DFT results

formula & symmetry & method & electronic density of states N(EF) with SO coupling [per eV per atom] \\
\hline
La2AuAl3 & Fmmm & r²SCAN & 0.70 \\
BaAuSn₂Ge & I4mm & r²SCAN & 0.21 \\